First-principles data

SrPd₂SnBi in P4/nmm, tetragonal
functional: DFT (r2SCAN)
per-atom electron population of the occupied Pd(4d) states: 9.4
band center ε_4d − E_F of occupied Pd states: -3.16 eV
per-atom electron population of the occupied Sn(5s) states: 1.5
band center ε_5s − E_F of occupied Sn states: -7.53 eV
per-atom electron population of the occupied Sn(5p) states: 2.9
band center ε_5p − E_F of occupied Sn states: -2.84 eV

Pb₆Sb₆S₁₇ in P2₁2₁2, orthorhombic
functional: DFT (r2SCAN)
per-atom electron population of the occupied S(3p) states: 4.6
centre of gravity of the occupied S 3p states with respect to the top of the valence band: -2.65 eV

KTlCrO4 in Cmcm
functional: DFT (r2SCAN)
per-atom electron population of the occupied Cr(3d) states: 3.9
centre of gravity of the occupied Cr 3d states with respect to the top of the valence band: -4.24 eV
per-atom electron population of the occupied O(2p) states: 4.7
centre of gravity of the occupied O 2p states with respect to the top of the valence band: -2.73 eV

C₈H₁₁NO₃S₂ in P1̄, triclinic
functional: r2SCAN+rVV10
per-atom electron population of the occupied C(2p) states: 2.6
centre of gravity of the occupied C 2p states with respect to the top of the valence band: -5.76 eV
per-atom electron population of the occupied H(1s) states: 0.6
centre of gravity of the occupied H 1s states with respect to the top of the valence band: -5.67 eV
per-atom electron population of the occupied O(2p) states: 4.3
centre of gravity of the occupied O 2p states with respect to the top of the valence band: -4.97 eV

V₂Si in Pnma, orthorhombic
functional: DFT (r2SCAN)
per-atom electron population of the occupied V(3d) states: 4.0
band center ε_3d − E_F of occupied V states: -1.92 eV
per-atom electron population of the occupied Si(3p) states: 3.1
band center ε_3p − E_F of occupied Si states: -3.67 eV

Ca₂Ir₃Ge₅ in Ibam, orthorhombic
functional: DFT (r2SCAN)
per-atom electron population of the occupied Ir(5d) states: 8.2
band center ε_5d − E_F of occupied Ir states: -3.21 eV
per-atom electron population of the occupied Ge(4s) states: 1.5
band center ε_4s − E_F of occupied Ge states: -9.21 eV
per-atom electron population of the occupied Ge(4p) states: 2.9
band center ε_4p − E_F of occupied Ge states: -3.90 eV

NiIr₅ in Cm, monoclinic
functional: DFT (r2SCAN)
per-atom electron population of the occupied Ni(3d) states: 8.7
band center ε_3d − E_F of occupied Ni states: -2.15 eV
per-atom electron population of the occupied Ir(5d) states: 7.8
band center ε_5d − E_F of occupied Ir states: -4.06 eV

LaPtSi in P2₁3, cubic
functional: DFT (r2SCAN)
per-atom electron population of the occupied La(5d) states: 2.1
band center ε_5d − E_F of occupied La states: -2.40 eV
per-atom electron population of the occupied La(4f) states: 0.2
band center ε_4f − E_F of occupied La states: -1.97 eV
per-atom electron population of the occupied Pt(5d) states: 9.0
band center ε_5d − E_F of occupied Pt states: -3.99 eV

Y₂BiRuO₈ in Cmmm, orthorhombic
functional: DFT (r2SCAN)
per-atom electron population of the occupied Y(4d) states: 1.1
centre of gravity of the occupied Y 4d states with respect to the top of the valence band: -3.28 eV
per-atom electron population of the occupied Bi(6s) states: 1.2
centre of gravity of the occupied Bi 6s states with respect to the top of the valence band: -9.22 eV
per-atom electron population of the occupied Bi(6p) states: 1.1
centre of gravity of the occupied Bi 6p states with respect to the top of the valence band: -4.53 eV

Eu₃GdV₄O₁₆ in C222, orthorhombic
functional: DFT (r2SCAN)
per-atom electron population of the occupied Gd(4f) states: 7.1
centre of gravity of the occupied Gd 4f states with respect to the top of the valence band: -2.12 eV
per-atom electron population of the occupied V(3d) states: 2.9
centre of gravity of the occupied V 3d states with respect to the top of the valence band: -3.14 eV
per-atom electron population of the occupied O(2p) states: 4.8
centre of gravity of the occupied O 2p states with respect to the top of the valence band: -2.09 eV

Sr2AuZn3 in Fmmm
functional: DFT (r2SCAN)
per-atom electron population of the occupied Au(5d) states: 9.8
band center ε_5d − E_F of occupied Au states: -4.70 eV
per-atom electron population of the occupied Zn(3d) states: 10
band center ε_3d − E_F of occupied Zn states: -7.44 eV

Nb4SiB in P4/mcc
functional: DFT (r2SCAN)
per-atom electron population of the occupied Nb(4d) states: 4.2
band center ε_4d − E_F of occupied Nb states: -2.30 eV
per-atom electron population of the occupied Si(3p) states: 2.8
band center ε_3p − E_F of occupied Si states: -3.82 eV
per-atom electron population of the occupied B(2p) states: 2.5
band center ε_2p − E_F of occupied B states: -3.10 eV

CsRh(HF₂)F₄ in P1̄, triclinic
functional: DFT (r2SCAN)
per-atom electron population of the occupied Cs(5p) states: 6.0
centre of gravity of the occupied Cs 5p states with respect to the top of the valence band: -5.60 eV
per-atom electron population of the occupied Rh(4d) states: 6.7
centre of gravity of the occupied Rh 4d states with respect to the top of the valence band: -3.21 eV
per-atom electron population of the occupied H(1s) states: 0.3
centre of gravity of the occupied H 1s states with respect to the top of the valence band: -8.56 eV

ordered Ba₀.₅Sr₁.₅Zn in C2/m, monoclinic
functional: DFT (r2SCAN)
per-atom electron population of the occupied Ba(5p) states: 6.0
band center ε_5p − E_F of occupied Ba states: -14.52 eV
per-atom electron population of the occupied Zn(3d) states: 10
band center ε_3d − E_F of occupied Zn states: -7.36 eV

Hf₃Pd₄Ge₂Si₂ in Immm, orthorhombic
functional: DFT (r2SCAN)
per-atom electron population of the occupied Ge(4p) states: 3.0
band center ε_4p − E_F of occupied Ge states: -3.87 eV
per-atom electron population of the occupied Si(3p) states: 3.0
band center ε_3p − E_F of occupied Si states: -4.25 eV

Cd(BrO3)2·2H2O in P212121
functional: r2SCAN+rVV10
per-atom electron population of the occupied Cd(4d) states: 10
centre of gravity of the occupied Cd 4d states with respect to the top of the valence band: -5.59 eV
per-atom electron population of the occupied H(1s) states: 0.4
centre of gravity of the occupied H 1s states with respect to the top of the valence band: -6.48 eV
per-atom electron population of the occupied Br(4p) states: 2.4
centre of gravity of the occupied Br 4p states with respect to the top of the valence band: -5.65 eV